| Compound | System | Functional | Remark | Result |
|---|---|---|---|---|
| WSe2 (6 ML, layer sequence AbA BcB AbA BcB AbA BcB) | site order: bottom to top, uppercase = anion | r2SCAN+rVV10 | - | spacing between the facing atomic planes of layers 1 and 2 (from the bottom) 3.274 Å; spacing between the facing atomic planes of layers 2 and 3 (from the bottom) 3.264 Å; spacing between the facing atomic planes of layers 3 and 4 (from the bottom) 3.264 Å; spacing between the facing atomic planes of layers 4 and 5 (from the bottom) 3.265 Å; spacing between the facing atomic planes of layers 5 and 6 (from the bottom) 3.276 Å |
| stack of α-In2Se3 (fourfold side down), α-In2Se3 (fourfold side up) and α-In2Se3 (fourfold side down) (bottom to top) in AbBcA CaBbC AbBcA stacking | site order: bottom to top, uppercase = anion | r2SCAN+rVV10 | not checked against measurements | spacing between the facing atomic planes of layers 1 and 2 (from the bottom) 3.122 Å; spacing between the facing atomic planes of layers 2 and 3 (from the bottom) 3.089 Å |
| 4-layer stack of H-MoTe2 in AbA BcB CaC BcB stacking | site order: bottom to top, uppercase = anion | optB86b-vdW | not checked against measurements | spacing between the facing atomic planes of layers 1 and 2 (from the bottom) 3.444 Å; spacing between the facing atomic planes of layers 2 and 3 (from the bottom) 3.447 Å; spacing between the facing atomic planes of layers 3 and 4 (from the bottom) 3.445 Å |
| a 5-layer stack of BN in Ab Ca Ab Ba Ab stacking | sites lettered from the bottom, anions in capitals | rev-vdW-DF2 | not checked against measurements | spacing between the facing atomic planes of layers 1 and 2 (from the bottom) 3.269 Å; spacing between the facing atomic planes of layers 2 and 3 (from the bottom) 3.259 Å; spacing between the facing atomic planes of layers 3 and 4 (from the bottom) 3.275 Å; spacing between the facing atomic planes of layers 4 and 5 (from the bottom) 3.284 Å |